Simulation summary

formula, symmetry, functional, avg. spin mag. moment per Fe (own + induced) [μB]
Fe2LiI2Br6, P-1, r2SCAN+U+rVV10, 4.5